Crystal, System, Functional, Remark, Core-level Hf 4f7/2 binding-energy shift (relative to the substrate's own line) [eV], Initial-state part of the Hf 4f7/2 shift (relative to the substrate's own line) [eV], Final-state (screening) part of the Hf 4f7/2 shift (relative to the substrate's own line) [eV]
bare monoclinic HfO2(001), "surface Hf atom (bonded to 5 O, and to F of the adsorbate; 0.9 Å below the adsorbate-free surface's top heavy atom) beside intact adsorbed SF6, coverage 0.95 per nm²", r2SCAN ΔSCF on r2SCAN+rVV10 geometries, "its lab check passed, but had no case like this; the surface is metastable, as it has a lower form; less sure for a transition metal in a compound", 0.11, -0.06, 0.17